Computed values

InGaZnO₄ with an amorphous structure, O atom (neighbours Ga at 1.79 Å (which has 3 O), Zn at 1.94 Å (4 O), Zn at 1.95 Å (4 O); 3.01 Å from the defect) at an O vacancy (charge +1; the missing O was bonded to 2 Ga and 1 Zn; nearest metals Ga at 1.7 Å, Zn at 1.9 Å, In at 2.8 Å, Ga at 2.8 Å and In at 3.4 Å)
functional: r2SCAN meta-GGA
remark: not checked against measurements; a learned potential made the glass; this form is never the stable one in HSE06
oxygen-17 isotropic hyperfine coupling (HFC): -39.4 MHz
¹⁷O HFC tensor principal value of least magnitude: -25.9 MHz
¹⁷O HFC tensor principal value of intermediate magnitude: -26.3 MHz
largest-magnitude principal value of the ¹⁷O hyperfine tensor: -65.9 MHz